First-principles data

Calculations on one Y atom on free-standing monolayer 1H-WS2 with two neighbouring empty S columns with HSE06+rVV10 on r2SCAN+rVV10 geometries (remark: the same calculation in r2SCAN+rVV10 missed its lab check; a lower state that displaces an atom of the sheet isn't counted) yield a binding energy (at its deepest site, against the free atom, positive if bound) of 5.87 eV and an energy relative to an adatom on the pristine sheet (at its deepest site) of -4.03 eV.

With RPBE on r2SCAN+rVV10 geometries, we obtain for one Na atom on a free-standing 1H-WSe₂ sheet with a WSe3 vacancy complex cut from the top side, three Se neighbours of the missing W being absent (remark: the same calculation in r2SCAN+rVV10 missed its lab check) a binding energy (at its deepest site, against the free atom, positive if bound) of 1.81 eV, an energy relative to the free atom (at the transition state for passing through) of -0.72 eV, an energy relative to an adatom on the pristine sheet (at its deepest site) of -1.64 eV and an energy relative to an adatom on the pristine sheet (at the transition state for passing through) of -0.54 eV.

Calculations on one Zn atom on suspended graphene with a V2 defect whose 4 dangling-bond atoms are exchanged alternately for N and O with rev-vdW-DF2 on r2SCAN+rVV10 geometries (remark: the same calculation in r2SCAN+rVV10 missed its lab check) yield a binding energy (at its deepest site, against the free atom, positive if bound) of 0.48 eV, an energy relative to the free atom (at the transition state for passing through) of -0.11 eV, an energy relative to an adatom on the pristine sheet (at its deepest site) of -0.35 eV and an energy relative to an adatom on the pristine sheet (at the transition state for passing through) of 0.02 eV.

With RPBE on rescaled r2SCAN geometries, we obtain for the O-O pair (interstitial O) in CuAl2 in I4/mcm (θ phase structure, 96-site supercell) (remark: not checked against measurements) a binding energy (of the most stable configuration found, positive if they attract) of 0.382 eV.